Simulation summary

Hf2PbC MAX phase, DFT-r2SCAN optimised crystal structure; r2SCAN + Boltzmann transport with a constant mean free path (remark: this method missed its lab check; so anisotropic that a polycrystal's value can lie far from the mean); ordinary weak-field Hall coefficient at 295 K (negative if electron-like) (field along a) -1.71 ×10⁻¹⁰ m³/C; ordinary weak-field Hall coefficient at 295 K (negative if electron-like) (field along c) -1.43 ×10⁻¹⁰ m³/C; ordinary weak-field Hall coefficient at 295 K (negative if electron-like) (averaged over directions) -1.61 ×10⁻¹⁰ m³/C